hexagonal BN, sheared by +3% between the [1-100] and [0001] axes
functional: vdW-DF3-opt2
strain energy: 0.146 meV atom⁻¹
shear stress σs: 0.174 GPa

Sn2Pt2S7Te in Cm, no. 8, sheared by +5.4% between the [001] and [010] axes
functional: PET-MAD-S 1.6 (machine-learned potential)
strain energy: 4.427 meV atom⁻¹
shear stress σs: 1.125 GPa

InAl2B2As5 in R3m, +2.25% shear strain between [11-20] and [0001]
functional: r2SCAN+D3(BJ)
strain energy: 1.314 meV atom⁻¹
shear stress σs: 0.938 GPa

layered perovskite Rb2MgF4, under uniaxial strain of +3% in the [100] direction
functional: AM05
strain energy: 2.428 meV atom⁻¹
σ (uniaxial, tension positive): 1.716 GPa

In2C3N6 in C2/m, no. 12, +3% strain along [100], no Poisson relaxation
functional: r2SCAN+D4
strain energy: 4.085 meV atom⁻¹
σ (uniaxial, tension positive): 3.554 GPa

BaCu2Al in R-3m, no. 166, under uniaxial strain of +2.25% in the [0001] direction
functional: PET-MAD-S 1.6 (machine-learned potential)
strain energy: 2.443 meV atom⁻¹
σ (uniaxial, tension positive): 1.583 GPa

cubic KTaO3, +2.4% strain along [001], no Poisson relaxation
functional: SevenNet-l3i5 (machine-learned potential)
strain energy: 8.932 meV atom⁻¹
σ (uniaxial, tension positive): 8.758 GPa

SiC in P4_2/mnm, no. 136, biaxially strained by +1.6% in the (001) plane
functional: WC
strain energy: 7.085 meV atom⁻¹
mean biaxial stress (tension positive): 7.163 GPa

Cs2MgI2Cl2 in I4/mmm, no. 139, under uniaxial strain of -0.75% in the [100] direction
functional: SCAN+rVV10
strain energy: 0.179 meV atom⁻¹
σ (uniaxial, tension positive): -0.176 GPa

Ag2CdGeTe2Se2 in C2, no. 5, +1.5% biaxial (100) strain at constant perpendicular cell length
functional: PET-OMAD-S (machine-learned potential)
strain energy: 3.813 meV atom⁻¹
mean biaxial stress (tension positive): 1.390 GPa

AgSnSb in F-43m, +1.5% uniaxial strain along [001]
functional: vdW-DF2
strain energy: 0.749 meV atom⁻¹
σ (uniaxial, tension positive): 0.593 GPa

KMg4SbBi2 in P4/mmm, no. 123, under uniaxial strain of +1.6% in the [001] direction
functional: DFT (r2SCAN)
strain energy: 0.850 meV atom⁻¹
σ (uniaxial, tension positive): 0.532 GPa

tetradymite-type Bi2Te2Se in R-3m, no. 166, sheared by +5.4% between the [11-20] and [1-100] axes
functional: rVV10
strain energy: 8.037 meV atom⁻¹
shear stress σs: 1.386 GPa

Al2NP in R3m, -1.5% biaxial strain in the (0001) plane
functional: DFT (LDA)
strain energy: 4.527 meV atom⁻¹
mean biaxial stress (tension positive): -3.441 GPa

Ag8SF6 in R-3, no. 148, biaxially strained by +0.5% in the (10-10) plane
functional: PET-MAD-S 1.6 (machine-learned potential)
strain energy: 0.034 meV atom⁻¹
mean biaxial stress (tension positive): 0.086 GPa

PbO in Imm2, no. 44, biaxially strained by +0.8% in the (001) plane
functional: DFT (PBEsol)
strain energy: 0.571 meV atom⁻¹
mean biaxial stress (tension positive): 0.582 GPa